Computed values

formula, method, remark, result
MgAl2Se4(0001) [R-3m]/RbLaSe2(0001) [R-3m] interface, r²SCAN+rVV10, -, work of separation 0.132 J/m²; shortest distance across 3.43 Å; interface dipole 0.748 eV
Pt(111) on top of rock salt-structured SrO(001), r²SCAN+rVV10, this method failed a lab check: a work of adhesion's change between two substrates, work of separation 1.18 J/m²; work of adhesion (at most twice the metal's surface energy) 1.18 J/m²; contact angle 116 degrees